DFT results

Formula; Symmetry; Functional; Result
CuPtO4; I4_1md; DFT-r2SCAN; on-site magnetic moment m_Pt 0.29 Bohr magnetons
Rb2KVCl6; C2/m; r2SCAN+U+rVV10; on-site magnetic moment m_V 1.75 Bohr magnetons
C15 SrIr2; -; DFT-r2SCAN; on-site magnetic moment m_Ir 0.26 Bohr magnetons
K3Y2NpTe6; C2/m; r2SCAN+rVV10; on-site magnetic moment m_Np 3.85 Bohr magnetons
CoPt2Zn; I4/mmm; DFT-r2SCAN; "on-site magnetic moment m_Co 2.13 Bohr magnetons; on-site magnetic moment m_Pt 0.18 Bohr magnetons"
ScMnRhPd; F-43m; DFT-r2SCAN; "on-site magnetic moment m_Sc -0.05 Bohr magnetons; on-site magnetic moment m_Mn 4.14 Bohr magnetons; on-site magnetic moment m_Rh 0.36 Bohr magnetons; on-site magnetic moment m_Pd 0.17 Bohr magnetons"
rhombohedral Cr2Se3; R-3; DFT-r2SCAN; on-site magnetic moment m_Se -0.14 Bohr magnetons
MnNi15As4; P4/mmm; DFT-r2SCAN; on-site magnetic moment m_Mn 3.62 Bohr magnetons